Q: What does PBEsol give for ZrSiC<sub>2</sub> (P6<sub>3</sub>mc, hexagonal) (ε<sub>biax</sub> = -1% in the (0001) plane)?
A: The calculated E<sub>gap</sub> is 0.73 eV.

Task: estimate the LDA result for zincblende zinc sulfide (ε<sub>biax</sub> = -1% in the (111) plane).
Answer: calculated E<sub>gap</sub> 2.43 eV
In the lab, unstrained ZnS (β, F-43m) shows a band gap of 3.66 eV.

Task: estimate the PBE result for europium selenide (Fm-3m, cubic) (in the unit cell of EuS).
Answer: calculated E<sub>gap</sub> 0.00 eV
In the lab, unstrained EuSe (fcc, Fm-3m) shows an optical gap of 1.8 eV (4f to 5d t2g gap).

Q: What does HSE06@PBE give for calcium tin zirconium oxide (CaSnZr<sub>2</sub>O<sub>6</sub>) (P4/mmm, tetragonal)?
A: The calculated E<sub>gap</sub> is 4.05 eV.

Q: What does rev-vdW-DF2 give for tantalum molybdenum oxide (TaMoO<sub>4</sub>) (P-6m2, hexagonal)?
A: The calculated E<sub>gap</sub> is 0.00 eV.

Q: What does PBEsol give for CoAgNi2 (P6/mmm) (on the lattice of CoAgCu2)?
A: The calculated E<sub>gap</sub> is 0.00 eV.

Q: What does PBE give for NiAs-type aluminum phosphide (ε<sub>biax</sub> = +0.5% in the (0001) plane)?
A: The calculated E<sub>gap</sub> is 0.00 eV.
Experimentally, unstrained AlP (zincblende, F-43m) has a band gap of 2.52 eV (300 K, indirect).

Q: What does PBE+D3(BJ) give for defect chalcopyrite cadmium gallium selenide (I-4, tetragonal)?
A: The calculated E<sub>gap</sub> is 1.40 eV.
Experiment gives it a band gap of 2.43 eV (single crystal, photoelectric measurements).